{"formula": "YB6", "sg": "Pm-3m, cubic", "case": "r²SCAN geometry", "xc": "r²SCAN + Boltzmann transport with a constant mean free path", "remark": "not checked against measurements", "transverse orbital magnetoresistance ratio averaged over three axes for field times mean free path of 100 T nm [%]": 0.97, "transverse orbital magnetoresistance ratio averaged over three axes for field times mean free path of 1000 T nm [%]": 13, "longitudinal orbital magnetoresistance Δρ/ρ at Bℓ = 100 T nm, averaged over three axes [%]": 1.1, "longitudinal orbital magnetoresistance Δρ/ρ at Bℓ = 1000 T nm, averaged over three axes [%]": 13}
{"formula": "TlAu5K3", "sg": "Imma, orthorhombic", "case": "structure optimized with r2SCAN, axes chosen so that b > c > a", "xc": "r²SCAN + Boltzmann transport with a constant mean free path", "remark": "not checked against measurements", "transverse orbital magnetoresistance ratio averaged over three axes for field times mean free path of 100 T nm [%]": 4.5, "transverse orbital magnetoresistance ratio averaged over three axes for field times mean free path of 1000 T nm [%]": 91, "longitudinal orbital magnetoresistance Δρ/ρ at Bℓ = 100 T nm, averaged over three axes [%]": 2.9, "longitudinal orbital magnetoresistance Δρ/ρ at Bℓ = 1000 T nm, averaged over three axes [%]": 34}
{"formula": "D024 TiPt3", "sg": "P63/mmc", "case": "r2SCAN structure", "xc": "r²SCAN + Boltzmann transport with a constant mean free path", "remark": "not checked against measurements", "transverse orbital magnetoresistance ratio averaged over three axes for field times mean free path of 100 T nm [%]": 3.3, "transverse orbital magnetoresistance ratio averaged over three axes for field times mean free path of 1000 T nm [%]": 100, "longitudinal orbital magnetoresistance Δρ/ρ at Bℓ = 100 T nm, averaged over three axes [%]": 0.62, "longitudinal orbital magnetoresistance Δρ/ρ at Bℓ = 1000 T nm, averaged over three axes [%]": 9.1}
{"formula": "L12 YPt3", "sg": "Pm-3m", "case": "r2SCAN structure", "xc": "r²SCAN + Boltzmann transport with a constant mean free path", "remark": "not checked against measurements", "transverse orbital magnetoresistance ratio averaged over three axes for field times mean free path of 100 T nm [%]": 0.88, "transverse orbital magnetoresistance ratio averaged over three axes for field times mean free path of 1000 T nm [%]": 25, "longitudinal orbital magnetoresistance Δρ/ρ at Bℓ = 100 T nm, averaged over three axes [%]": 0.56, "longitudinal orbital magnetoresistance Δρ/ρ at Bℓ = 1000 T nm, averaged over three axes [%]": 25}
{"formula": "CuZrSi2", "sg": "P4/nmm, tetragonal", "case": "r²SCAN geometry", "xc": "r²SCAN + Boltzmann transport with a constant mean free path", "remark": "not checked against measurements", "transverse orbital magnetoresistance ratio averaged over three axes for field times mean free path of 100 T nm [%]": 2.2, "transverse orbital magnetoresistance ratio averaged over three axes for field times mean free path of 1000 T nm [%]": 51, "longitudinal orbital magnetoresistance Δρ/ρ at Bℓ = 100 T nm, averaged over three axes [%]": 1.1, "longitudinal orbital magnetoresistance Δρ/ρ at Bℓ = 1000 T nm, averaged over three axes [%]": 17}
{"formula": "Pd2LaSb2", "sg": "P4/nmm, tetragonal", "case": "r²SCAN geometry", "xc": "r²SCAN + Boltzmann transport with a constant mean free path", "remark": "not checked against measurements", "transverse orbital magnetoresistance ratio averaged over three axes for field times mean free path of 100 T nm [%]": 4.4, "transverse orbital magnetoresistance ratio averaged over three axes for field times mean free path of 1000 T nm [%]": 92, "longitudinal orbital magnetoresistance Δρ/ρ at Bℓ = 100 T nm, averaged over three axes [%]": 1.7, "longitudinal orbital magnetoresistance Δρ/ρ at Bℓ = 1000 T nm, averaged over three axes [%]": 20}
{"formula": "AlLaSi2", "sg": "P-3m1, trigonal", "case": "r²SCAN geometry", "xc": "HSE06 + Boltzmann transport with a constant mean free path", "remark": "not checked against measurements", "transverse orbital magnetoresistance ratio averaged over three axes for field times mean free path of 100 T nm [%]": 2.2, "transverse orbital magnetoresistance ratio averaged over three axes for field times mean free path of 1000 T nm [%]": 80, "longitudinal orbital magnetoresistance Δρ/ρ at Bℓ = 100 T nm, averaged over three axes [%]": 1.8, "longitudinal orbital magnetoresistance Δρ/ρ at Bℓ = 1000 T nm, averaged over three axes [%]": 32}
{"formula": "Cu4KSb2", "sg": "R-3m, rhombohedral", "case": "r²SCAN geometry", "xc": "r²SCAN with spin–orbit coupling + Boltzmann transport with a constant mean free path", "remark": "not checked against measurements", "transverse orbital magnetoresistance ratio averaged over three axes for field times mean free path of 100 T nm [%]": 1.4, "transverse orbital magnetoresistance ratio averaged over three axes for field times mean free path of 1000 T nm [%]": 48, "longitudinal orbital magnetoresistance Δρ/ρ at Bℓ = 100 T nm, averaged over three axes [%]": 1.1, "longitudinal orbital magnetoresistance Δρ/ρ at Bℓ = 1000 T nm, averaged over three axes [%]": 11}
{"formula": "Al2Ba3Ge2", "sg": "Immm, orthorhombic", "case": "r2SCAN-relaxed structure, a < b < c", "xc": "r²SCAN + Boltzmann transport with a constant mean free path", "remark": "not checked against measurements", "transverse orbital magnetoresistance ratio averaged over three axes for field times mean free path of 100 T nm [%]": 1.0, "transverse orbital magnetoresistance ratio averaged over three axes for field times mean free path of 1000 T nm [%]": 43, "longitudinal orbital magnetoresistance Δρ/ρ at Bℓ = 100 T nm, averaged over three axes [%]": 0.35, "longitudinal orbital magnetoresistance Δρ/ρ at Bℓ = 1000 T nm, averaged over three axes [%]": 5.1}
{"formula": "A15 Nb3Pt", "sg": "Pm-3n", "case": "r2SCAN structure", "xc": "HSE06 + Boltzmann transport with a constant mean free path", "remark": "not checked against measurements; the lattice has imaginary phonons at 295 K in one or more functionals", "transverse orbital magnetoresistance ratio averaged over three axes for field times mean free path of 100 T nm [%]": 2.8, "transverse orbital magnetoresistance ratio averaged over three axes for field times mean free path of 1000 T nm [%]": 84, "longitudinal orbital magnetoresistance Δρ/ρ at Bℓ = 100 T nm, averaged over three axes [%]": 1.2, "longitudinal orbital magnetoresistance Δρ/ρ at Bℓ = 1000 T nm, averaged over three axes [%]": 22}
{"formula": "antiperovskite AlY3C", "case": "r²SCAN geometry", "xc": "PBEsol + Boltzmann transport with a constant mean free path", "remark": "not checked against measurements; its Fermi surface is small, so slight doping could change this greatly", "transverse orbital magnetoresistance ratio averaged over three axes for field times mean free path of 100 T nm [%]": 6.5, "transverse orbital magnetoresistance ratio averaged over three axes for field times mean free path of 1000 T nm [%]": 150, "longitudinal orbital magnetoresistance Δρ/ρ at Bℓ = 100 T nm, averaged over three axes [%]": 0.60, "longitudinal orbital magnetoresistance Δρ/ρ at Bℓ = 1000 T nm, averaged over three axes [%]": 3.7}
{"formula": "PtHg4", "sg": "Im-3m", "case": "r2SCAN structure", "xc": "LAK + Boltzmann transport with a constant mean free path", "remark": "not checked against measurements", "transverse orbital magnetoresistance ratio averaged over three axes for field times mean free path of 100 T nm [%]": 2.5, "transverse orbital magnetoresistance ratio averaged over three axes for field times mean free path of 1000 T nm [%]": 110, "longitudinal orbital magnetoresistance Δρ/ρ at Bℓ = 100 T nm, averaged over three axes [%]": 1.4, "longitudinal orbital magnetoresistance Δρ/ρ at Bℓ = 1000 T nm, averaged over three axes [%]": 25}
{"formula": "LuRh3C", "sg": "Pm-3m", "case": "r2SCAN structure", "xc": "PBEsol + Boltzmann transport with a constant mean free path", "remark": "not checked against measurements", "transverse orbital magnetoresistance ratio averaged over three axes for field times mean free path of 100 T nm [%]": 1.6, "transverse orbital magnetoresistance ratio averaged over three axes for field times mean free path of 1000 T nm [%]": 75, "longitudinal orbital magnetoresistance Δρ/ρ at Bℓ = 100 T nm, averaged over three axes [%]": 0.26, "longitudinal orbital magnetoresistance Δρ/ρ at Bℓ = 1000 T nm, averaged over three axes [%]": 2.6}
{"formula": "CuTiGe", "sg": "Pnma, orthorhombic", "case": "r2SCAN-optimized geometry with lattice parameters b < a < c", "xc": "HSE06 + Boltzmann transport with a constant mean free path", "remark": "not checked against measurements", "transverse orbital magnetoresistance ratio averaged over three axes for field times mean free path of 100 T nm [%]": 1.7, "transverse orbital magnetoresistance ratio averaged over three axes for field times mean free path of 1000 T nm [%]": 48, "longitudinal orbital magnetoresistance Δρ/ρ at Bℓ = 100 T nm, averaged over three axes [%]": 1.1, "longitudinal orbital magnetoresistance Δρ/ρ at Bℓ = 1000 T nm, averaged over three axes [%]": 29}
{"formula": "lacunar spinel Nb4GaS8", "case": "r²SCAN geometry", "xc": "PBEsol + Boltzmann transport with a constant mean free path", "remark": "not checked against measurements", "transverse orbital magnetoresistance ratio averaged over three axes for field times mean free path of 100 T nm [%]": 0.84, "transverse orbital magnetoresistance ratio averaged over three axes for field times mean free path of 1000 T nm [%]": 29, "longitudinal orbital magnetoresistance Δρ/ρ at Bℓ = 100 T nm, averaged over three axes [%]": 0.14, "longitudinal orbital magnetoresistance Δρ/ρ at Bℓ = 1000 T nm, averaged over three axes [%]": 2.2}
{"formula": "B2 MgY", "case": "r²SCAN geometry", "xc": "r²SCAN + Boltzmann transport with a constant mean free path", "remark": "not checked against measurements", "transverse orbital magnetoresistance ratio averaged over three axes for field times mean free path of 100 T nm [%]": 0.72, "transverse orbital magnetoresistance ratio averaged over three axes for field times mean free path of 1000 T nm [%]": 14, "longitudinal orbital magnetoresistance Δρ/ρ at Bℓ = 100 T nm, averaged over three axes [%]": 0.37, "longitudinal orbital magnetoresistance Δρ/ρ at Bℓ = 1000 T nm, averaged over three axes [%]": 7.1}
{"formula": "PdMgCa", "sg": "Pnma, orthorhombic", "case": "r2SCAN-optimized geometry with lattice parameters b < a < c", "xc": "PBEsol + Boltzmann transport with a constant mean free path", "remark": "not checked against measurements", "transverse orbital magnetoresistance ratio averaged over three axes for field times mean free path of 100 T nm [%]": 3.2, "transverse orbital magnetoresistance ratio averaged over three axes for field times mean free path of 1000 T nm [%]": 59, "longitudinal orbital magnetoresistance Δρ/ρ at Bℓ = 100 T nm, averaged over three axes [%]": 1.6, "longitudinal orbital magnetoresistance Δρ/ρ at Bℓ = 1000 T nm, averaged over three axes [%]": 24}
{"formula": "RuMo2B2", "sg": "Pnnm, orthorhombic", "case": "DFT-r2SCAN optimised structure, c0 < a0 < b0", "xc": "r²SCAN + Boltzmann transport with a constant mean free path", "remark": "not checked against measurements", "transverse orbital magnetoresistance ratio averaged over three axes for field times mean free path of 100 T nm [%]": 3.9, "transverse orbital magnetoresistance ratio averaged over three axes for field times mean free path of 1000 T nm [%]": 76, "longitudinal orbital magnetoresistance Δρ/ρ at Bℓ = 100 T nm, averaged over three axes [%]": 2.1, "longitudinal orbital magnetoresistance Δρ/ρ at Bℓ = 1000 T nm, averaged over three axes [%]": 29}
{"formula": "Lu4NiGa12", "sg": "Im-3m", "case": "r2SCAN structure", "xc": "LAK + Boltzmann transport with a constant mean free path", "remark": "not checked against measurements", "transverse orbital magnetoresistance ratio averaged over three axes for field times mean free path of 100 T nm [%]": 10, "transverse orbital magnetoresistance ratio averaged over three axes for field times mean free path of 1000 T nm [%]": 290, "longitudinal orbital magnetoresistance Δρ/ρ at Bℓ = 100 T nm, averaged over three axes [%]": 6.0, "longitudinal orbital magnetoresistance Δρ/ρ at Bℓ = 1000 T nm, averaged over three axes [%]": 45}
{"formula": "InNa2", "sg": "C2221, orthorhombic", "case": "structure optimized with r2SCAN, axes chosen so that b > c > a", "xc": "HSE06 + Boltzmann transport with a constant mean free path", "remark": "not checked against measurements; its Fermi surface is small, so slight doping could change this greatly", "transverse orbital magnetoresistance ratio averaged over three axes for field times mean free path of 100 T nm [%]": 4.4, "transverse orbital magnetoresistance ratio averaged over three axes for field times mean free path of 1000 T nm [%]": 220, "longitudinal orbital magnetoresistance Δρ/ρ at Bℓ = 100 T nm, averaged over three axes [%]": 0.66, "longitudinal orbital magnetoresistance Δρ/ρ at Bℓ = 1000 T nm, averaged over three axes [%]": 5.7}
{"formula": "NiZrH", "sg": "Cmcm, orthorhombic", "case": "structure optimized with r2SCAN, axes chosen so that b > c > a", "xc": "LAK + Boltzmann transport with a constant mean free path", "remark": "not checked against measurements", "transverse orbital magnetoresistance ratio averaged over three axes for field times mean free path of 100 T nm [%]": 1.3, "transverse orbital magnetoresistance ratio averaged over three axes for field times mean free path of 1000 T nm [%]": 31, "longitudinal orbital magnetoresistance Δρ/ρ at Bℓ = 100 T nm, averaged over three axes [%]": 0.78, "longitudinal orbital magnetoresistance Δρ/ρ at Bℓ = 1000 T nm, averaged over three axes [%]": 15}
{"formula": "Ni3Sb", "sg": "Pmmn, orthorhombic", "case": "structure optimized with r2SCAN, axes chosen so that b > c > a", "xc": "r²SCAN + Boltzmann transport with a constant mean free path", "remark": "not checked against measurements", "transverse orbital magnetoresistance ratio averaged over three axes for field times mean free path of 100 T nm [%]": 1.4, "transverse orbital magnetoresistance ratio averaged over three axes for field times mean free path of 1000 T nm [%]": 33, "longitudinal orbital magnetoresistance Δρ/ρ at Bℓ = 100 T nm, averaged over three axes [%]": 0.90, "longitudinal orbital magnetoresistance Δρ/ρ at Bℓ = 1000 T nm, averaged over three axes [%]": 18}
{"formula": "Re2Zr", "sg": "P63/mmc, hexagonal", "case": "r²SCAN geometry", "xc": "r²SCAN + Boltzmann transport with a constant mean free path", "remark": "not checked against measurements", "transverse orbital magnetoresistance ratio averaged over three axes for field times mean free path of 100 T nm [%]": 0.95, "transverse orbital magnetoresistance ratio averaged over three axes for field times mean free path of 1000 T nm [%]": 33, "longitudinal orbital magnetoresistance Δρ/ρ at Bℓ = 100 T nm, averaged over three axes [%]": 0.31, "longitudinal orbital magnetoresistance Δρ/ρ at Bℓ = 1000 T nm, averaged over three axes [%]": 6.9}
{"formula": "Cu2ZrP2", "sg": "P-3m1, trigonal", "case": "r²SCAN geometry", "xc": "LAK + Boltzmann transport with a constant mean free path", "remark": "not checked against measurements", "transverse orbital magnetoresistance ratio averaged over three axes for field times mean free path of 100 T nm [%]": 2.6, "transverse orbital magnetoresistance ratio averaged over three axes for field times mean free path of 1000 T nm [%]": 91, "longitudinal orbital magnetoresistance Δρ/ρ at Bℓ = 100 T nm, averaged over three axes [%]": 1.2, "longitudinal orbital magnetoresistance Δρ/ρ at Bℓ = 1000 T nm, averaged over three axes [%]": 30}
{"formula": "NiHf5Sb3", "sg": "P63/mcm, hexagonal", "case": "r²SCAN geometry", "xc": "PBEsol + Boltzmann transport with a constant mean free path", "remark": "not checked against measurements", "transverse orbital magnetoresistance ratio averaged over three axes for field times mean free path of 100 T nm [%]": 3.7, "transverse orbital magnetoresistance ratio averaged over three axes for field times mean free path of 1000 T nm [%]": 94, "longitudinal orbital magnetoresistance Δρ/ρ at Bℓ = 100 T nm, averaged over three axes [%]": 1.8, "longitudinal orbital magnetoresistance Δρ/ρ at Bℓ = 1000 T nm, averaged over three axes [%]": 26}
{"formula": "Cu8BaP4", "sg": "I4/m, tetragonal", "case": "r²SCAN geometry", "xc": "LAK + Boltzmann transport with a constant mean free path", "remark": "not checked against measurements", "transverse orbital magnetoresistance ratio averaged over three axes for field times mean free path of 100 T nm [%]": 2.5, "transverse orbital magnetoresistance ratio averaged over three axes for field times mean free path of 1000 T nm [%]": 50, "longitudinal orbital magnetoresistance Δρ/ρ at Bℓ = 100 T nm, averaged over three axes [%]": 1.3, "longitudinal orbital magnetoresistance Δρ/ρ at Bℓ = 1000 T nm, averaged over three axes [%]": 23}
{"formula": "PbAu5K3", "sg": "Imma, orthorhombic", "case": "structure optimized with r2SCAN, axes chosen so that b > c > a", "xc": "r²SCAN + Boltzmann transport with a constant mean free path", "remark": "not checked against measurements", "transverse orbital magnetoresistance ratio averaged over three axes for field times mean free path of 100 T nm [%]": 4.3, "transverse orbital magnetoresistance ratio averaged over three axes for field times mean free path of 1000 T nm [%]": 99, "longitudinal orbital magnetoresistance Δρ/ρ at Bℓ = 100 T nm, averaged over three axes [%]": 2.6, "longitudinal orbital magnetoresistance Δρ/ρ at Bℓ = 1000 T nm, averaged over three axes [%]": 40}
{"formula": "IrTi", "sg": "P4/mmm, tetragonal", "case": "r²SCAN geometry", "xc": "r²SCAN with spin–orbit coupling + Boltzmann transport with a constant mean free path", "remark": "not checked against measurements; the lattice has imaginary phonons at 295 K in one or more functionals", "transverse orbital magnetoresistance ratio averaged over three axes for field times mean free path of 100 T nm [%]": 0.33, "transverse orbital magnetoresistance ratio averaged over three axes for field times mean free path of 1000 T nm [%]": 18, "longitudinal orbital magnetoresistance Δρ/ρ at Bℓ = 100 T nm, averaged over three axes [%]": 0.089, "longitudinal orbital magnetoresistance Δρ/ρ at Bℓ = 1000 T nm, averaged over three axes [%]": 3.6}
{"formula": "ZnCu2Zr3", "sg": "Fd-3m, cubic", "case": "r²SCAN geometry", "xc": "HSE06 + Boltzmann transport with a constant mean free path", "remark": "not checked against measurements", "transverse orbital magnetoresistance ratio averaged over three axes for field times mean free path of 100 T nm [%]": 5.5, "transverse orbital magnetoresistance ratio averaged over three axes for field times mean free path of 1000 T nm [%]": 100, "longitudinal orbital magnetoresistance Δρ/ρ at Bℓ = 100 T nm, averaged over three axes [%]": 2.8, "longitudinal orbital magnetoresistance Δρ/ρ at Bℓ = 1000 T nm, averaged over three axes [%]": 26}
{"formula": "CaHg3", "sg": "P63/mmc", "case": "r2SCAN structure", "xc": "r²SCAN with spin–orbit coupling + Boltzmann transport with a constant mean free path", "remark": "not checked against measurements", "transverse orbital magnetoresistance ratio averaged over three axes for field times mean free path of 100 T nm [%]": 3.4, "transverse orbital magnetoresistance ratio averaged over three axes for field times mean free path of 1000 T nm [%]": 66, "longitudinal orbital magnetoresistance Δρ/ρ at Bℓ = 100 T nm, averaged over three axes [%]": 1.7, "longitudinal orbital magnetoresistance Δρ/ρ at Bℓ = 1000 T nm, averaged over three axes [%]": 30}
{"formula": "C15 Cr2Ta", "case": "r²SCAN geometry", "xc": "PBEsol + Boltzmann transport with a constant mean free path", "remark": "not checked against measurements", "transverse orbital magnetoresistance ratio averaged over three axes for field times mean free path of 100 T nm [%]": 0.46, "transverse orbital magnetoresistance ratio averaged over three axes for field times mean free path of 1000 T nm [%]": 17, "longitudinal orbital magnetoresistance Δρ/ρ at Bℓ = 100 T nm, averaged over three axes [%]": 0.24, "longitudinal orbital magnetoresistance Δρ/ρ at Bℓ = 1000 T nm, averaged over three axes [%]": 9.6}
{"formula": "MoSi2-type ZnTi2", "case": "r²SCAN geometry", "xc": "r²SCAN + Boltzmann transport with a constant mean free path", "remark": "not checked against measurements", "transverse orbital magnetoresistance ratio averaged over three axes for field times mean free path of 100 T nm [%]": 0.49, "transverse orbital magnetoresistance ratio averaged over three axes for field times mean free path of 1000 T nm [%]": 23, "longitudinal orbital magnetoresistance Δρ/ρ at Bℓ = 100 T nm, averaged over three axes [%]": 0.20, "longitudinal orbital magnetoresistance Δρ/ρ at Bℓ = 1000 T nm, averaged over three axes [%]": 9.1}